DFT results

compound  symmetry  functional  result
Au₃Sn₂Sb₂  #12  r2SCAN+rVV10  g(EF) 0.38 per eV per atom
NaLi₂VBr₆  #146  r2SCAN+U+rVV10  total magnetic moment per atom 0.20 μ_B/atom
CsTlTcCl6  P-31c  r2SCAN+rVV10  ⟨μ_spin(Tc)⟩ including induced moments 3 Bohr magnetons
SrCuBiSb  #129  r2SCAN+rVV10  ε2^inter(3 eV) 11; ε2^inter(5 eV) 6.9